First-principles data

Q: What does r2SCAN on r2SCAN+rVV10 geometries give for a surface Cu atom (bonded to 8 Cu, and to O of the adsorbate; 0.1 Å above the adsorbate-free surface's top heavy atom) beside the adsorbed product of the step CoCp(CO)2 → Co(C5H5)(CO)* + CO* on clean Cu(100) (adsorbed at a surface density of 0.99 × 10¹⁴ per cm²) (remark: the product may have lower forms)?
A: The atoms-in-molecules (AIM) charge on Cu in the ground state is 0.13 e and the atoms-in-molecules (AIM) charge on Cu with the core vacancy present and its charge counted is 0.61 e.

Task: estimate the r2SCAN on r2SCAN+rVV10 geometries result for a surface Cu atom (bonded to O, and to Cl of the adsorbate; 0.7 Å below the adsorbate-free surface's top heavy atom) beside reacted SiH2Cl2 (split into ClH2Si (on Cu and O) and Cl (on Cu)) on bare Cu2O (111) substrate (adsorbed at a surface density of 0.81 × 10¹⁴ per cm²) (remark: another termination may be more stable; the surface is metastable, as it has a lower form; includes a rearrangement of the slab; other products may be lower).
Answer: atoms-in-molecules (AIM) charge on Cu in the ground state 0.50 e and atoms-in-molecules (AIM) charge on Cu with the core vacancy present and its charge counted 1.05 e

Task: estimate the r2SCAN result for a sulfur–copper defect pair (S_{O}–Cu_{i}) in monoclinic HfO2 (space group P21/c, #14) (charge +1, on the O site with 3 Hf at 2.04 to 2.14 Å, atom: Cu with 4 O at 1.99 to 2.56 Å, 1 S at 2.20 Å and 3 Hf at 2.60 to 2.78 Å, part of the defect).
Answer: QTAIM atomic charge of Cu in the ground state 0.57 e

Task: estimate the r2SCAN result for decohesion at a (111) layer of copper atoms substituting for rhodium in Rh (space group Fm-3m, #225) (4.0 Cu atoms/nm² (1 per 4 primitive in-plane cells), charge-neutral supercell, cleavage plane between atomic layers 2.19 Å apart, Cu in the crystal prior to cleavage) (remark: r2SCAN probably overstates the clean faces' magnetism).
Answer: Cu Bader charge 0.26 e, d_min(Cu-Rh) 2.676 Å and dilation normal to the plane of the sheet -0.02 Å

Task: estimate the r2SCAN result for vacancy-mediated copper diffusion in rhodium silicide RhSi (space group Pnma, #62) (substitutional on the Rh site, paired with a Rh vacancy, b < a < c setting).
Answer: net Bader charge of the Cu atom in the transition state -0.12 e, magnetic moment of Cu at the transition state 0 Bohr magnetons, relaxation volume at the saddle point 1.6 Å³, minimum Cu-Si distance at the transition state 2.36 Å and minimum Cu-Rh distance at the transition state 2.54 Å